Simulation summary

The recoil ejection of Cl from the surface of Cl-substituted Si(100)-(2×1):OH,H (1.7 Cl/nm² replacing OH, originally one OH and one H per dimer with every OH on the same side of the row) (kick along the outward normal to the Cl atom, which has 1 Cl-Si bond to the surface and lies 0.10 Å below the highest atom, 1.18 nm² cell at 0 K) was studied in r2SCAN molecular dynamics (remark: not checked against measurements), where its outward kinetic energy left to the Cl once it has escaped (estimated after a recoil of 5.115 eV) equals 0.28 eV and its outward kinetic energy left to the Cl once it has escaped (estimated after a recoil of 6.158 eV) equals 1.41 eV.
Within r2SCAN molecular dynamics, the recoil ejection of Cl from the surface of amorphous HfO2 with 6.7 OH per nm², then modified (OH replaced by Cl: 0.8 per nm²) (kick along the outward normal to the Cl atom, which has 1 Cl-Hf bond to the surface and is outermost, 1.19 nm² cell at 0 K) (remark: not checked against measurements; the fragment may still share charge with the slab where its flight was stopped; a learned potential made the glass) is found to have an outward kinetic energy left to the Cl once it has escaped (estimated after a recoil of 6.414 eV) of 0.14 eV.